According to RPBE-D3//r²SCAN+rVV10, BuPO3H2 adsorbed on amorphous HfO2 with 6.7 OH per nm² (0.42 intact molecules per nm²) (remark: not checked against measurements; one small patch, and a learned potential made the glass; at best metastable, as a reacted form is lower in r2SCAN+rVV10) has an Ead (negative values indicate attraction to the surface) of -1.61 eV.
According to r²SCAN+rVV10, monoclinic (P21/c) Hf0.5Zr0.5O2 (clamped to the polar phase's (011) plane at -1% biaxial strain, in its own lowest orientation, one quasi-random Hf16Zr16O64 cell) has a crystal volume per cation-sublattice site of 35.68 Å³ and an in-plane film stress, averaged over the two in-plane directions (tensile > 0) of 7.5 GPa.